DFT results

When Al<sub>4</sub>Sb<sub>3</sub>P (P-43m, No. 215) (ordered P-42m structure) is calculated with SevenNet-0 (machine-learned potential), the mean atomic volume is 27 A^3/atom.
We ran GGA-PBE on TiIrSi<sub>2</sub> (Pmmm, No. 47) and found that its calculated bandgap is 0.0 eV.